Calculated properties

crystal	space group	case	theory	remark	result
Ta	P42/mnm	dissolved Pd	optB86b-vdW on r2SCAN geometries	the same calculation in r2SCAN missed its lab check	equilibrium activation energy of diffusion as an interstitial, from its most stable site 4.38 eV
gaseous BClI	-	name: chloroiodoboron	binary-encounter-Bethe (BEB) theory on Hartree-Fock orbitals with an ωB97M-V threshold	this method missed its lab check	peak total electron-impact ionization cross section 10.0 Å²
rutile tin(IV) oxide	-	substitutional Hg impurity at the Sn site, charge +1, spin 1/2, about C2h symmetry, nucleus: Hg with 6 O at 2.04 to 2.21 Å, part of the defect, 2.21 Å from the atom with the most spin	DD-PBE0 on HSE06 geometries	-	net spin on the atom (in its Voronoi cell) 0.160 electrons
amorphous phase of In-Ga-Zn-O with 2:1:2 cation stoichiometry	-	O atom (neighbours Zn at 1.95 Å (which has 4 O), Ga at 2.15 Å (5 O), In at 2.18 Å (6 O), In at 2.24 Å (6 O); 3.5 Å from the defect) at an O vacancy (charge 0; the missing O was bonded to 2 Ga and 1 Zn; nearest metals Ga at 1.3 Å, Zn at 1.9 Å, Ga at 2.7 Å, Zn at 2.8 Å and In at 3.4 Å)	HSE06 on r2SCAN geometries	such values missed their lab check; a learned potential made the glass; includes a lasting rearrangement of the glass	quadrupole coupling C_Q of ¹⁷O -2.20 MHz; field-gradient asymmetry η 0.64
diamond cubic Si	Fd-3m	Pt on Si's site next to interstitial C, net spin 0 μB at charge 0 and 1 μB at charge -1, in a metastable form at charge 0	DFT-r2SCAN	the same atoms are lower as another defect; a lower electronic state was found; such energies were too low in their lab check	vertical emission energy if radiative (electron capture at charge 0) 0.21 eV; vertical photoionization energy (electron release from charge -1) 0.69 eV; vertical emission energy if radiative (hole capture at charge -1) 0.09 eV; vertical photoionization energy (hole release from charge 0) 0.56 eV
zinc-blende GaP	F-43m	Br on P's site	DFT-r2SCAN	-	unpaired electrons (charge +2) 0.0; unpaired electrons (charge +1) 1; unpaired electrons (charge 0) 0.0; local moment on the Br atom (charge +1, in its PAW sphere) 0.03 μB
(111) face of bare iridium	-	ordered monolayer of the thiol C11H24S (R-SH → RS* + ½ H2, R = undecyl), 4.49 molecules/nm², 2 per cell	r2SCAN+rVV10 on rev-vdW-DF2 geometries	not checked against measurements	work function of the uncoated surface 5.64 eV
HfZrO4	Pc	La on Zr's site, net spin 1 μB at charge 0 and 0 μB at charge -1	HISS + one-dimensional multiphonon theory with HSE06 coupling	the same atoms are lower as another defect; the host also self-traps holes; near or past the s-wave limit, so it only shows fast capture; such values missed their lab check badly, and real capture can be far faster	direct multiphonon capture cross-section at 300 K (hole capture at charge -1) 2.2e-13 cm²
ruthenium monoaluminide (RuAl)	Pm-3m	antisite mixing between the sublattices, Bragg–Williams order parameter 0.51, with 1 for perfect order and 0 for complete disorder, initialized ferromagnetically	DFT-PBEsol	relaxed without spin	root-mean-square displacement of the atoms from their lattice sites 0.21 Å; largest principal strain against the perfect crystal at equal volume (in any cell, uncertain by up to 2 points) 1.4 %
CH2CCHCCH adsorbed on Al-terminated NiAl(100)	-	-	RPBE//rev-vdW-DF2	the same calculation in rev-vdW-DF2 missed its lab check	adsorption energy (negative if bound) -3.36 eV; formation energy (against CH4(g) and H2(g)) 6.29 eV
gas-phase protolysis Pt(CH3)3Cp + PH3 → Pt(CH3)2(PH2)Cp + CH4	-	-	ωB97X-D3(BJ)	-	reaction entropy at 298 K and 1 bar -19.7 J/(mol K); zero-point contribution to the reaction enthalpy 6.6 kJ/mol
rearranged a-Si3N4 + F + NH system	-	one impact of a neutral 50 eV Ar atom, off-normal angle 30°, line of incidence missing H at 1.0 Å below the top by 1.59 Å and N at 1.8 Å below the top by 1.66 Å, substrate at 0 K, at the time of maximum projectile force	r2SCAN molecular dynamics	the slab is thin for this impact; one trajectory, not a mean; a learned potential made the glass	depth of the projectile (below the host's highest atom, negative above it) 1.31 Å
α-aluminum(III) oxide	R-3c	F–F complex (F_{O}–F_{O}), charge -1, spin 1/2, about C1 symmetry, nucleus: F with 2 Al at 1.89 to 1.93 Å and 1 F at 2.06 Å, part of the defect, 1.89 Å from the atom with the most spin	PBEsol on HSE06 geometries	this charge is never the stable one	net spin on the atom (in its Voronoi cell) 0.049 electrons
sublimation 1/2 In2(mmp)2(Me)4(s) → InC7H17O2(g)	-	molecular crystal in the P21/c structure, primitive cell of 2 formula units	PBE0-D4//rev-vdW-DF2	the same calculation in rev-vdW-DF2 missed its lab check on differences between like compounds	sublimation enthalpy at 298 K 136.4 kJ/mol
barium metatitanate (BaTiO3)	P4mm	(110)-oriented surface, tetragonal perovskite structure, 16.8 Å slab, a cut that shares one atomic plane's atoms between the two sides, with O outermost on both sides, reconstructed in a cell of 6.96 × 6.96 Å at 107°	DFT-r2SCAN	in r2SCAN the structure is unstable, or nearly so, even before it's strained; may depend on the slab's thickness; on a k-mesh that may miss the band edges	calculated band gap of the slab (with its surface states) 2.43 eV
reaction Ru(C2H5)Cp(CO)2* → Ru(C2H4)Cp(CO)2* + H* on Ru(10-15) precovered with 1.8 (Cp) per nm²	-	simulation cell of 1.69 nm² in the surface plane	harmonic transition-state theory on RPBE//rev-vdW-DF2	the barrier may be far too high, as the path may not begin at the reactant's lowest pose; may be too fast, as any rise to the separated fragments isn't counted	log10 of the forward rate constant in s⁻¹ (200 °C) -0.6; log10 of the forward rate constant in s⁻¹ (300 °C) 1.7; log10 of the forward rate constant in s⁻¹ (400 °C) 3.3; log10 of the reaction probability per collision from the gas (300 °C, if the layer doesn't block it) -12.8
Al3GaP4	P-43m	substitutional H impurity at the P site, atomically ordered alloy	DD-RSH-CAM	-	distance from the H atom to its nearest neighbour, Al (charge -2) 1.70 Å; displacement of the H atom from the lattice site (charge -2) 1.69 Å
Si3H8* dissociation to SiH3SiH2* and SiH3* on Si-precovered, Si-terminated TaSi2(10-12) (11.8 added atoms/nm²)	-	simulation cell of 1.53 nm² in the surface plane	harmonic transition-state theory on RPBE//rev-vdW-DF2	-	log10 of the backward rate constant in s⁻¹ (300 °C, per site at unit coverages) -12.5; log10 of the reaction probability per collision from the gas (300 °C) -19.7
single gas-phase pair of neutral Ti and Cs atoms	-	collision: head-on, energy: CM frame, electronic state: lowest found	scalar-relativistic CCSD(T)	not checked against measurements; a point of its curve is missing	distance of closest approach (at 30 eV) 1.488 Å
solid Cr(C10H16Si)(CO)3 (C10H16Si has SMILES Cc1ccc([Si](C)(C)C)cc1)	-	molecular crystal in the P21/c structure, primitive cell of 4 formula units	r2SCAN+rVV10//rev-vdW-DF2	the same calculation in rev-vdW-DF2 missed its lab check on differences between like compounds	static sublimation energy (no vibrations) 125.3 kJ/mol; sublimation enthalpy at 298 K (estimated as the static energy minus 2RT) 120.4 kJ/mol
dissociation of adsorbed CHCHCCH(O)CH2CH2CCH into adsorbed CHCHCCH(O)CH2CH2CC and H on Rh(100)	-	-	harmonic transition-state theory on r2SCAN+rVV10//rev-vdW-DF2	the same calculation in rev-vdW-DF2 missed its lab check on barriers	log10 of the forward rate constant in s⁻¹ (200 °C) 7.4; log10 of the forward rate constant in s⁻¹ (300 °C) 8.5; log10 of the forward rate constant in s⁻¹ (400 °C) 9.3; log10 of the backward rate constant in s⁻¹ (300 °C, per site at unit coverages) 5.9
aqueous-phase reaction of F⁻/NH4⁺ with the low-k OSG model cluster Si(OH)F2–CH3 that breaks the Si–C bond	-	associative mechanism, 3 additional explicit waters, preformed etchant complex at 1 mol/L	DLPNO-CCSD(T)/CBS//B3LYP-D4 plus ωB97M-V/SMD solvation	this method missed its lab check	Gibbs energy of the reactant complex relative to the separated reactants (25 °C) 19.8 kJ/mol; Gibbs energy of the first transition state relative to the separated reactants (Si-F forms, 25 °C) 34.6 kJ/mol; Gibbs energy of the first intermediate relative to the separated reactants (adduct, 25 °C) 12.8 kJ/mol; Gibbs energy of the second transition state relative to the separated reactants (Si-O forms and 2 H transfers, 25 °C) 138.9 kJ/mol; Gibbs energy of the second intermediate relative to the separated reactants (adduct, 25 °C) 125.6 kJ/mol; Gibbs energy of the third transition state relative to the separated reactants (2 H transfers, 25 °C) 135.1 kJ/mol
bare Cu2O (111) substrate	-	Si atom (in C3H9Si; bonded to 3 C, and to O of the surface) of reacted SiMe3Cl (split into C3H9Si (on Cu and O) and Cl (on Cu)), at a coverage of 0.81/nm²	HSE06 ΔSCF on r2SCAN+rVV10 geometries	its lab check passed, but had no case like this; another termination may be more stable; the surface is metastable, as it has a lower form; includes a rearrangement of the slab; other products may be lower	core-level Si 2p3/2 binding energy (from the vacuum level of the adsorbate-free surface, calibrated to one measured line) 106.34 eV
the gas-phase protolysis RuF5 + CH3CH(CH3)OH → Ru(CH3CH(CH3)O)F4 + HF	-	-	PBE0-D3(BJ)//ωB97X-D3(BJ)	the same calculation in ωB97M-V missed its lab check on activation energies; the saddle lies below the separated products	activation enthalpy at 298 K (from separated reactants, quartet path) -94.8 kJ/mol
OsAl	Pm-3m	I trapped at a vacancy of Al	PBEsol on rescaled r2SCAN geometries	not checked against measurements; the lowest interstitial has a host atom off its site, which may take a high barrier to reach; the small cell strains the interstitial, raising its energy; the lone vacancy reconstructs, with one Os atom moved from its own site to a site of Al	log10 of the vacancies per host atom needed to trap half of the I (100 °C) -115.4; log10 of the vacancies per host atom needed to trap half of the I (400 °C) -63.2; log10 of the vacancies per host atom needed to trap half of the I (800 °C) -39.0
tetragonal (P42/nmc) Hf0.25Zr0.75O2 with Ge on 3.12% of the cation sites	-	stress-free, one quasi-random Zr24Hf7GeO64 cell	DFT-PBEsol	the same calculation in r2SCAN+rVV10 missed its lab check	energy relative to the polar Pca21 phase 10.9 meV per formula unit
a-InGaO (In:Ga = 2:1)	-	Ga atom (with a share of the trapped electrons; neighbours O at 1.85, 1.87 and 1.92 Å; nearest metal In at 2.68 Å; 1.71 Å from the defect) at an O vacancy (charge 0; the missing O was bonded to 2 In and 2 Ga; nearest metals In at 1.7 Å, Ga at 1.7 Å, In at 2.1 Å, Ga at 2.9 Å and Ga at 3.6 Å)	HSE06 on r2SCAN geometries	such values missed their lab check; a learned potential made the glass; includes a lasting rearrangement of the glass; the sign means little, as η is near 1	quadrupole coupling C_Q of ⁷¹Ga 14.0 MHz; field-gradient asymmetry η 0.90
reaction Hf(CH3O)(MeCp)2* → Hf(MeCp)2* + CH3O* on Si-terminated HfSi(210) (axes b < c < a)	-	-	optB88-vdW//rev-vdW-DF2	this method puts whole depositions too far uphill	reaction energy (each species adsorbed separately) 0.97 eV
monoclinic zirconium(IV) oxide	-	N interstitial, μ_tot(q = +4) = 1 μB, μ_tot(q = +3) = 0 μB, q = +4 in a metastable atomic configuration	DD-r2SCAN	one charge is never the lowest (negative U); such values missed their lab check	effective phonon energy (charge +4, along the +4/+3 configuration coordinate) 33 meV; relaxation energy (charge +3, from the geometry of charge +4) 1.35 eV; Huang Rhys factor (charge +3, from the geometry of charge +4) 32; effective phonon energy (charge +3, along the +4/+3 configuration coordinate) 37 meV; emission width at 0 K (electron capture at charge +4) 0.59 eV
gaseous SiMe3(iPr)	-	name: isopropyltrimethylsilane	binary-encounter-Bethe (BEB) theory on G0W0 levels//ωB97X-D3(BJ)	not checked against measurements	electron-impact ionization rate coefficient (Maxwellian electrons, kT = 2 eV) 4.3e-16 m³/s; electron-impact ionization rate coefficient (Maxwellian electrons, kT = 3 eV) 4e-15 m³/s; electron-impact ionization rate coefficient (Maxwellian electrons, kT = 5 eV) 2.8e-14 m³/s; electron-impact ionization rate coefficient (Maxwellian electrons, kT = 10 eV) 1.5e-13 m³/s
SiH2I/Si-terminated CoSi2(111) with an Cl precoverage of 9.0 nm⁻²	-	simulation cell of 1.12 nm² in the surface plane	RPBE//rev-vdW-DF2	the same calculation in rev-vdW-DF2 missed its lab check on clean surfaces; the surface itself rearranges; the layer rearranges into a higher form than its reference, and a lower one may exist; may include a further rebuilding of the surface	formation energy (against SiH4(g), HI(g) and H2(g)) 1.57 eV; change in adsorption energy from the clean surface (positive if weaker) 2.66 eV
dissociation of adsorbed CH2CHCH into CHCHCH* and H* on Si-terminated Mo5Si3(110)	-	-	r2SCAN+rVV10//rev-vdW-DF2	the same calculation in rev-vdW-DF2 missed its lab check	activation barrier from the adsorbed reactant 0.93 eV